Compound & Symmetry & Case & Functional & Remark & Result \\
\hline
GaAl5Sb6 & Pm & - & PBE+D3(BJ) & doubtful: it includes the strain energy of another functional's geometry & ΔE$_{f}$ -0.09 eV/atom \\
GaN & - & +2.4% uniaxial strain along [1-100] & optB88-vdW & - & min. optical phonon freq. at Γ (imag. as negative) 130.5 cm^-1 \\